## the aqueous cleavage of the Hf-O bond of Hf(OH)3-OHf(OH)3 (a cluster model of HfO2) by H2O2 (keeping its O-O bond), 3 further explicit waters, etchant at 1 mol/L, a path on which the metal first binds the new group
ωB97M-V/SMD//B3LYP-D4 results
remark: this method missed its lab check; the metal has fewer neighbors than in many solids, so may react far more easily than its film; the metal may hold too few waters; ωB97M-V's barriers on metals are below measured ones; forms with a further bridge, which can be much lower, were left out
log10(k$_{Eyring}$/s⁻¹) per bond at 25 °C with 1 mol/L etchant: 2.4

## amorphous gallium-zinc oxide (1:1 Ga:Zn), O atom (of a hydroxyl; neighbours Ga at 1.86 Å (which has 4 O), Zn at 2.02 Å (4 O); H at 0.986 Å; 0.99 Å from the defect) at interstitial H (charge +1; as a hydroxyl; nearest metals Ga at 2.3 Å, Ga at 2.3 Å, Zn at 2.4 Å, Ga at 2.7 Å and Zn at 3.0 Å), smeared by 1 eV, energy axis anchored to the peak position measured for ZnO
r²SCAN with half a core hole results
remark: such values missed their lab check; a learned potential made the glass; includes a lasting rearrangement of the glass
onset energy of the oxygen K-edge NEXAFS spectrum at the 0.25 Mb level: 534.00 eV
normalized first moment of the O K-edge XAS spectrum over 528–548 eV: 540.33 eV
O K-edge XANES peak energy (peak 1 of 2): 537.1 eV
position of the 2nd of 2 oxygen K-edge absorption peaks: 539.6 eV

## pristine rhodium (111) substrate, Si atom (bonded to H and 3 Cl) of intact adsorbed SiHCl3, areal coverage of 1.01 per square nanometer
r²SCAN ΔSCF on r²SCAN+rVV10 geometries results
remark: not checked against measurements; at best metastable, as a reacted form is lower
ΔBE(Si 2p3/2) vs. Si bonded to H and 3 Cl in SiHCl$_{3}$(g) (adsorbate-free surface work function added): -1.30 eV
initial-state part of the Si 2p3/2 shift (relative to Si bonded to H and 3 Cl in gaseous SiHCl3, after adding the adsorbate-free surface's work function): 1.25 eV
final-state (screening) part of the Si 2p3/2 shift (relative to Si bonded to H and 3 Cl in gaseous SiHCl3, after adding the adsorbate-free surface's work function): -2.55 eV

## a free-standing (001) film of 3 cation layers cut from polar orthorhombic (Pca21) Hf0.5Zr0.5O2, polar axis c, Hf and Zr in alternate planes, with 2 H2O taken up on each face and 1 × (H⁺ taken off on the positive face and H⁺ added on the negative face) per 26 Å² cell
r²SCAN+rVV10 results
remark: not checked against measurements; the bare film is only metastable; sensitive to the arrangement of H
ionization energy shift with respect to the bare film (referenced to the bulk band edge, average of both faces): -1.59 eV

## OH-terminated amorphous Ta$_{2}$O$_{5}$ (4.7 OH nm⁻²), Si atom (in ClH2Si; bonded to 2 H and Cl, and to O of the surface) of reacted SiH2Cl2 (split into ClH2Si (on O) and Cl (on Ta)), areal coverage of 0.79 per square nanometer
r²SCAN+rVV10 results
remark: one small patch, and a learned potential made the glass; the surface is metastable, as it has a lower form; other products may be lower
interatomic distance between bonded Si and H atoms: 1.48 Å
interatomic distance between bonded Si and Cl atoms: 2.08 Å
Si(adsorbate)-O(surface) bond distance: 1.61 Å
vertical offset Δz from the highest non-H atom of the pre-adsorption surface: 0.5 Å

## cubic RhAl intermetallic (Pm$\bar{3}$m), vacancy-mediated tin diffusion, initial configuration Sn on Rh site plus V(Rh), ground-state pair has Sn shifted to the Al site
r²SCAN results
remark: not checked against measurements; may not be converged with the cell's size; the host rearranges differently round the pair and the lone vacancy
binding energy of the solute–vacancy pair (positive values mean binding): 0.63 eV

## tetragonal MgZnSe$_{2}$ (magnesium zinc selenide) (P$\bar{4}$m2), copper on the magnesium site (Cu$_\text{Mg}$), atomically ordered alloy
DD-RSH-CAM results
remark: less sure for a partly filled d or f shell; this method missed its lab check
acceptor level (-/0) above E$_{v}$: 2.28 eV
acceptor level (-/0) below E$_{c}$: 1.48 eV

## CoH(PF$_{3}$)$_{4}$* → Co(PF$_{3}$)$_{4}$* + H* on Co-precovered, Si-terminated CoSi$_{2}$(111) (6.1 Co/nm²), periodic surface cell of 1.49 square nanometres
rev-vdW-DF2 results
remark: this method missed its lab check on clean surfaces' barriers; the barrier may be far too high, as the path may not begin at the reactant's lowest pose; the program warned about an electronic state; only an estimate, as no saddle converged; it binds differently on the clean surface
difference in gas-referenced transition-state energy between the covered and clean surfaces (covered − clean): -1.03 eV

## Si (Fd-3m), interstitial K at the perfect 60° dislocation, Burgers vector 1/2⟨110⟩, line along ⟨110⟩, glide plane (111), core structure: glide set, with a 5/7 ring and its core atoms paired along the line, one defect per 15.4 Å of line
r²SCAN results
remark: this method missed its lab check
binding energy to the dislocation (positive = attractive) at a Fermi level 0.21 eV above the VBM: 4.51 eV
binding energy to the dislocation (positive = attractive) at a Fermi level 0.34 eV above the VBM: 4.51 eV

## F-covered amorphous HfO$_{2}$ (6.7 F atoms/nm²), ligand transfer F* + Ga(CH3)3 → CH3* + GaF(CH3)2, which hands CH3 to a top Hf atom (originally bonded to 5 F and 1 O), in-plane supercell area: 1.19 nm2
r²SCAN+rVV10 results
remark: not checked against measurements; one patch of a glass that a learned potential made; the surface is metastable, as it has a lower form
E$_{ads}$ before reaction (negative = bound): -1.05 eV
overall reaction energy, separated reactants to separated products: 0.94 eV
ΔE from separated reactants to adsorbed products, prior to desorption: -0.66 eV
desorption energy of the product molecule: 1.59 eV

## ZnSe (zinc selenide), phosphorus on the zinc site (P$_\text{Zn}$), charge +1, defect conc. 1E20 cm-3, w/o free-carrier scattering
PBEsol (partly with r²SCAN force constants) + T-matrix and Boltzmann transport results
remark: the same calculation in r2SCAN missed its lab check on dopants that give free carriers; the defect's scattering is probably a little low; from a small supercell, whose images affect the defect strongly
suppression of the phonon thermal conductivity at 300 K: 52 %
1/κ$_{defective}$ − 1/κ$_{pristine}$ at 300 K: 60 m K/kW

## surface reaction CH$_{3}$CH(CH$_{3}$)OH_ads → CH$_{3}$C(CH$_{3}$)OH_ads + H_ads on Mo(110) with 1.7 × 10¹⁴ cm⁻² of preadsorbed C$_{6}$H$_{6}$, periodic surface cell of 1.75 square nanometres
optB88-vdW//rev-vdW-DF2 results
remark: the same calculation in rev-vdW-DF2 missed its lab check on clean surfaces' barriers; any barrier to entering the layer is left out
transition-state energy referenced to the vapor-phase reactant: 0.07 eV

## amorphous gallium-zinc oxide (1:2 Ga:Zn), O atom (bonded to 1 Ga and 3 Zn at 1.88 to 2.17 Å), quenched, defect-free, sample ID 5
HSE06 on r²SCAN geometries results
remark: such values missed their lab check; a learned potential made the glass
C_Q(¹⁷O): 1.99 MHz

## GeH(GeH$_{3}$)$_{2}$-H + Br$_{2}$ reaction (Ge–H oxidation, aqueous, Ge cluster model), 3 additional explicit water molecules, 1 M etchant, single-step oxidation
PBE0-D3(BJ)/SMD//B3LYP-D4 results
remark: this method missed its lab check; the change with temperature is unreliable; rough, as its top isn't a saddle; ωB97M-V's barriers for Ge and SiGe are far above those from measured etch rates
log10(k$_{Eyring}$/s⁻¹) per bond at 80 °C with 1 mol/L etchant: 6.8

## amorphous Ga2O3, O atom (neighbours Ga at 1.83 Å (which has 4 O), Ga at 2.01 Å (5 O), Ga at 2.10 Å (5 O); 2.22 Å from the defect) at an O vacancy (charge +2; the missing O was bonded to 3 Ga; nearest metals Ga at 1.8 Å, Ga at 2.5 Å, Ga at 2.5 Å, Ga at 2.5 Å and Ga at 3.1 Å)
r²SCAN results
remark: not checked against measurements; a learned potential made the glass; includes a lasting rearrangement of the glass; without the cell's charged background, about 0.2 eV higher per unit of positive charge; with the core hole its sign may differ
O 1s BE shift (initial state only) vs. mean O BE of the defect-free film: 0.33 eV
initial-state O 1s core-level binding energy shift relative to the same atom in the defect-free structure: 0.88 eV

## beryllium-doped InSb (F-43m) with a dopant concentration of 4.5×10²⁰ atoms/cm³ (3.12% of the indium replaced), without spin-orbit coupling, r2SCAN+rVV10 cell size and shape kept as before doping, periodically spaced neutral dopants
r²SCAN results
remark: not checked against measurements
impurity potential seen by holes 0.25 eV from E$_{V}$ at a crystal momentum transfer of 0.48 Å⁻¹ (rms matrix element × V$_{cell}$): 42 eV Å³